tetragonal (P42/nmc) Hf0.5Zr0.5O2 with Ba on 6.25% of the cation sites and compensating vacancies on 3.12% of the O sites (stress-free, one quasi-random Hf15Zr15Ba2O62 cell) was studied in DFT-PBEsol (remark: not checked against measurements; the tetragonal cell is distorted, and is tetragonal only on average), where its min(a$_{pc}$, b$_{pc}$, c$_{pc}$) equals 5.108 Å, its length of the middle pseudocubic axis equals 5.129 Å and its largest pseudocubic lattice parameter equals 5.188 Å.